DFT results

crystal; space group; case; theory; result
U2N2Te; I4/mmm; O_N, 1 in 10; MACE-MPA-0 (machine-learned potential); substitution energy E_sub -2.41 eV
TaOsSb; -; (110) film, about 13 Å thick (on the ordered crystal's own axes), with P for the outermost Sb; r2SCAN meta-GGA; calculated bandgap 0.00 eV